Computed values

PBEsol run on monolayer NbOI2 in the NbOI2-type structure, at -2% strain along the halogen-bridged axis with the other axis held, in a form with the cell's two metals shifted opposite ways, on the polar form's lattice (remark: not checked against measurements) finished: total energy minus that of the polar form = 0.37 meV per 8-atom cell
r2SCAN+rVV10 run on NbOI2-type NbOCl2 monolayer, -1% biaxial, metal displacements within the cell antiparallel, at the polar phase's lattice parameters (remark: not checked against measurements) finished: total energy minus that of the polar form = 4.95 meV per 8-atom cell
r2SCAN+rVV10 run on an NbOI2-type monolayer of NbOBr2, at -1% biaxial strain, in a form with the cell's two metals shifted opposite ways, on the polar form's lattice (remark: not checked against measurements) finished: total energy minus that of the polar form = 2.88 meV per 8-atom cell
r2SCAN+rVV10 run on ordered monolayer of NbOI2-type NbOClI with alternating Cl and I bridges whose metals pair up across Cl, in a form with the metals paired across the other halogen, from a polar start, on its own relaxed lattice (remark: not checked against measurements) finished: total energy minus that of the polar form = 52.89 meV per 8-atom cell